DFT results

Within PBEsol, tetragonal AlMgK2Ge2 (No. 115) is found to have a bulk modulus K of 23 GPa.
Within r²SCAN+rVV10, tetragonal Cd4Pd (No. 87) is found to have a bulk modulus K of 92 GPa.